Calculated properties

Calculations on an O atom (bonded to 1 In, 1 Ga and 2 Zn at 1.86 to 2.26 Å) in amorphous multicomponent oxide with In, Ga and Zn cations in a mole ratio of 1:1:2 (melt-quench model no. 2, without defects) with r2SCAN meta-GGA (remark: such values missed their lab check; a learned potential made the glass) yield a ¹⁷O quadrupolar coupling constant C_Q of -3.47 MHz and an EFG tensor asymmetry of 0.63. With LAK on r²SCAN geometries, we obtain for an O atom (bonded to 1 In, 1 Ga and 1 Zn; 2.36 Å from the defect) at an O vacancy holding one H (charge -1; as H on metal; the missing O was bonded to 2 Ga and 1 Zn; nearest metals Ga at 1.6 Å, Zn at 1.7 Å, Ga at 2.1 Å, Ga at 3.1 Å and Zn at 3.5 Å) in amorphous phase of InGaZnO4 (3 K/ps quench) (remark: such values missed their lab check; a learned potential made the glass; it may ionize in a larger cell; metals trap two of the electrons, and in HSE06 such forms are almost never as stable as charge +1; the sign means little, as η is near 1) a ¹⁷O quadrupolar coupling constant C_Q of -4.13 MHz. With r²SCAN with semicore states, we obtain for an O atom (bonded to 2 In and 2 Ga at 1.92 to 2.42 Å) in amorphous multicomponent oxide with In, Ga and Zn cations in a mole ratio of 1:2:1 (melt-quench model no. 4, without defects) (remark: such values missed their lab check; a learned potential made the glass) a ¹⁷O quadrupolar coupling constant C_Q of -2.77 MHz. With HSE06 on r²SCAN geometries, we obtain for an O atom (bonded to 1 In, 1 Ga and 2 Zn at 1.93 to 2.10 Å) in amorphous multicomponent oxide with In, Ga and Zn cations in a mole ratio of 1:3:6 (melt-quench model no. 2, without defects) (remark: such values missed their lab check; a learned potential made the glass) a ¹⁷O quadrupolar coupling constant C_Q of -2.67 MHz. With r2SCAN meta-GGA, we obtain for an O atom (bonded to 1 In, 1 Ga and 1 Zn at 1.82 to 2.05 Å) in amorphous In-Ga-Zn oxide (In:Ga:Zn = 2:2:1) (defect-free, quenched sample 7) (remark: such values missed their lab check; a learned potential made the glass) a ¹⁷O quadrupolar coupling constant C_Q of 4.72 MHz and an EFG tensor asymmetry of 0.47. Calculations on an O atom (bonded to 3 In and 1 Zn; 2.98 Å from the defect) at interstitial H (charge +1; as a hydroxyl; nearest metals Zn at 2.4 Å, Zn at 2.5 Å, In at 2.8 Å, Ga at 3.0 Å and In at 3.1 Å) in amorphous In-Ga-Zn oxide (In:Ga:Zn = 2:1:2) with HSE06 on r²SCAN geometries (remark: such values missed their lab check; a learned potential made the glass) yield a ¹⁷O quadrupolar coupling constant C_Q of -3.55 MHz. Calculations on an O atom (bonded to 2 In and 2 Zn; 2.78 Å from the defect) at interstitial H (charge +1; as a hydroxyl; nearest metals Zn at 2.3 Å, Zn at 2.5 Å, In at 2.7 Å, Zn at 2.7 Å and In at 2.9 Å) in a-InZnO (In:Zn = 1:1) with HSE06 on r²SCAN geometries (remark: such values missed their lab check; a learned potential made the glass; includes a lasting rearrangement of the glass) yield a ¹⁷O quadrupolar coupling constant C_Q of -1.72 MHz. Calculations on an O atom (bonded to 3 Ga; 3.28 Å from the defect) at an O vacancy holding two H (charge +2; as one H on metal and a hydroxyl; the missing O was bonded to 3 Ga; nearest metals Ga at 1.8 Å, Ga at 1.9 Å, Ga at 2.2 Å, Ga at 2.8 Å and Ga at 2.9 Å) in Ga2O3 in the amorphous phase with LAK on r²SCAN geometries (remark: such values missed their lab check; a learned potential made the glass) yield a ¹⁷O quadrupolar coupling constant C_Q of 5.79 MHz. Calculations on an O atom (bonded to 1 In and 2 Ga; 3.46 Å from the defect) at interstitial H (charge +1; as a hydroxyl; nearest metals Ga at 2.4 Å, Ga at 2.5 Å, In at 2.6 Å, In at 2.9 Å and In at 3.1 Å) in a-InGaO (In:Ga = 1:2) with HSE06 on r²SCAN geometries (remark: such values missed their lab check; a learned potential made the glass) yield a ¹⁷O quadrupolar coupling constant C_Q of 5.59 MHz. Calculations on an O atom (bonded to 3 In at 2.02 to 2.11 Å) in In2O3 in the amorphous phase (melt-quench model no. 1, without defects) with r2SCAN meta-GGA (remark: such values missed their lab check; a learned potential made the glass) yield a ¹⁷O quadrupolar coupling constant C_Q of 4.77 MHz and an EFG tensor asymmetry of 0.41. With LAK on r²SCAN geometries, we obtain for an O atom (bonded to 2 In and 2 Zn at 1.95 to 2.22 Å) in amorphous multicomponent oxide with In, Ga and Zn cations in a mole ratio of 3:1:2 (melt-quench model no. 6, without defects) (remark: such values missed their lab check; a learned potential made the glass; the sign means little, as η is near 1) a ¹⁷O quadrupolar coupling constant C_Q of -1.49 MHz. Calculations on an O atom (bonded to 2 In, 1 Ga and 1 Zn at 1.85 to 2.25 Å) in amorphous multicomponent oxide with In, Ga and Zn cations in a mole ratio of 4:2:3 (melt-quench model no. 5, without defects) with LAK on r²SCAN geometries (remark: such values missed their lab check; a learned potential made the glass) yield a ¹⁷O quadrupolar coupling constant C_Q of -1.90 MHz. Calculations on an O atom (bonded to 3 In and 1 Ga; 3.58 Å from the defect) at interstitial H (charge +1; as a hydroxyl; nearest metals In at 2.8 Å, Ga at 2.9 Å, In at 2.9 Å, In at 3.1 Å and In at 3.1 Å) in a-InGaO (In:Ga = 3:1) with LAK on r²SCAN geometries (remark: such values missed their lab check; a learned potential made the glass; includes a lasting rearrangement of the glass) yield a ¹⁷O quadrupolar coupling constant C_Q of -2.38 MHz. With HSE06 on r²SCAN geometries, we obtain for an O atom (bonded to 2 Ga and 1 Zn; 3.20 Å from the defect) at an O vacancy holding two H (charge +2; as one H on metal and a hydroxyl; the missing O was bonded to 3 Ga; nearest metals Ga at 1.6 Å, Ga at 2.0 Å, Ga at 2.3 Å, Zn at 3.1 Å and Ga at 3.2 Å) in a-GaZnO (Ga:Zn = 2:1) (remark: such values missed their lab check; a learned potential made the glass) a ¹⁷O quadrupolar coupling constant C_Q of 6.29 MHz. With HSE06 on r²SCAN geometries, we obtain for an O atom (bonded to 4 Zn; 3.28 Å from the defect) at an O vacancy (charge 0; the missing O was bonded to 4 Zn; nearest metals Zn at 1.5 Å, Zn at 1.5 Å, Zn at 1.8 Å, Ga at 2.9 Å and Zn at 3.0 Å) in a-GaZnO (Ga:Zn = 1:2) (remark: such values missed their lab check; a learned potential made the glass) a ¹⁷O quadrupolar coupling constant C_Q of 1.65 MHz. Calculations on an O atom (bonded to 3 Ga; 3.55 Å from the defect) at interstitial H (charge -1; as a hydroxyl; nearest metals Ga at 2.5 Å, Ga at 2.5 Å, Ga at 2.7 Å, Ga at 3.0 Å and Ga at 3.1 Å) in a-InGaO (In:Ga = 1:5) with r2SCAN meta-GGA (remark: such values missed their lab check; a learned potential made the glass; metals trap two of the electrons, and in HSE06 such forms are almost never as stable as charge +1; includes a lasting rearrangement of the glass) yield a ¹⁷O quadrupolar coupling constant C_Q of 6.68 MHz and an EFG tensor asymmetry of 0.10.